First-principles data

diffusion of the Mo self-interstitial along the coincidence interface of tetragonal MoSi2(110) with N-terminated TiN(111) (4:9 surface unit cells, twist angle 0.1°, in-plane strain in TiN of 0.9% and 0.6%) was studied in RPBE (remark: the same calculation in r2SCAN missed its lab check; an idealized interface), where its energy change on moving the defect from bulk MoSi₂ to the boundary (negative if energetically favourable) equals -7.35 eV.
Within r²SCAN, diffusion of the pair of substitutional Sb and a vacancy on Si sites along the (211) twin boundary in C11b MoSi2 (remark: not checked against measurements) is found to have an energy change on moving the defect from bulk MoSi₂ to the boundary (negative if energetically favourable) of -1.50 eV.